- Heusler GaNi₂Fe, spins up-up-down-down: r²SCAN net magnetization 0.00 μB/atom; vs measured: GaNi2Fe (orthorhombic martensite): saturation moment per atom = 0.792 μB (5 K)